First-principles data

W6Pb2GeP3 (space group #35) was studied in PBEsol, where its bulk modulus equals 154 GPa.

TaPd2Al (space group #123) was studied in PET-OMAD-S (machine-learned potential), where its volume equals 14.9 Å³/atom.

Within optB88-vdW, Sb2AsP9 (space group P1) is found to have a density of states within about 0.4 eV of the Fermi level of 0.193 states/eV per atom and an energy of mixing from AsP3 and SbP3 in the Pm structure of 5.507 meV/atom.

Na2CdPbS2Se2 (space group Fmm2) was studied in PET-OMAD-S (machine-learned potential) (remark: without LO-TO splitting), where its highest zone-center phonon equals 287 cm-1.

Within PBEsol, SnCdS2 (space group #164) is found to have a lowest optical phonon at the zone centre (negative if imaginary) of 45.89 cm⁻¹.

rhombohedral aluminium carbide (applied [0001]–[11-20] shear of +3.6%) was studied in HSE06, where its calculated smallest direct gap equals 2.848 eV, its energy relative to the unstrained cell equals 5.358 meV/atom and its shear stress equals 4.173 GPa.

Within r2SCAN, TaAgGe2 (space group P4/nmm) is found to have a resistivity at 300 K of 51.2 μΩ cm.

Within EAM (force field), TiTaNi2Al4 (space group Pmm2) (-1% uniaxial strain along [001]) (remark: doubtful: it relaxed to a cell whose proportions differ from the given one's by over 8%) is found to have a volume of 15.5 Å³/atom.